When In3Ga3N2As4 [P3m1] is calculated with PET-MAD-S 1.6 (machine-learned potential), the lowest optical phonon at the zone centre (negative if imaginary) is 32.29 cm⁻¹.
When monoclinic ScInGaAlAs4 [Pm, no. 6] (at 2 GPa) is calculated with GLLB-SC, the calculated smallest direct gap is 1.359 eV.
We ran DFT (PBEsol) on tetragonal Pd10InHgSe2 [I4/mmm, no. 139] (-1% biaxial strain in the (001) plane) and found that its volume is 16.0 Å³/atom.
When monoclinic C14H10P2 [P2_1/c, no. 14] is calculated with r2SCAN+D3(BJ), the mean distance from the P site to its first shell of neighbours is 1.411 Å.
When tetragonal Pd2HfGe2 [I4/mmm, no. 139] is calculated with SevenNet-l3i5 (machine-learned potential), the volume is 17.3 Å³/atom.
When C2H18CdN2O12S2 [P-1] is calculated with rVV10 (remark: doubtful), the hole mass (harmonic mean over directions) is 3.951 m_e.
We ran SevenNet-l3i5 (machine-learned potential) on monoclinic CrPtPdNi [P2/m, no. 10] (+1.6% biaxial strain in the (010) plane) and found that its energy relative to the unstrained cell is 6.673 meV/atom and its mean in-plane stress, positive in tension is 4.939 GPa.
When Nb2AlC MAX phase [P6_3/mmc, no. 194] is calculated with DFT-LDA, the density of states within about 0.2 eV of the Fermi level is 0.397 states/eV per atom.
We ran SevenNet-l3i5 (machine-learned potential) on Fe10InSn [C2/m] and found that its formation energy is 0.05 eV/atom.
We ran rVV10 on triclinic CH3N3O2Se [P-1, no. 2] and found that its shear modulus (Hill average) is 6.88 GPa, its Young's modulus (Hill average) is 18.10 GPa and its Poisson's ratio (Hill average) is 0.315.
When trigonal KNaCu2TeSe [P-3m1, no. 164] is calculated with DFT (PBEsol), the volume is 23.6 Å³/atom.
We ran MS-B86bl on B1 hafnium nitride and found that its density of states within about 0.2 eV of the Fermi level is 0.299 states/eV per atom and its mean Fermi velocity is 11.00 10⁵ m/s.
We ran DFT (PBEsol) on monoclinic Mg2Cd2TeSe3 [Cm, no. 8] and found that its energy relative to the C2 order is 0.040 meV/atom.
We ran DFT (PBEsol) on orthorhombic Ag4InSn2Sb [Pmm2, no. 25] and found that its lowest optical phonon at the zone centre (negative if imaginary) is 28.63 cm⁻¹.
When orthorhombic carbon diselenide [Pbcn, no. 60] (at 2 GPa) is calculated with rVV10, the calculated band gap is 1.23 eV.
When Cu4Ag2PdIn3Sn2 [Pm] is calculated with r2SCAN meta-GGA, the lattice constant a is 7.616 Å, the lattice constant b is 4.362 Å, the lattice constant c is 14.28 Å, the density is 8.241 g/cm³, the mean distance to the nearest neighbour is 2.591 Å and the β of the conventional cell is 100.3 °.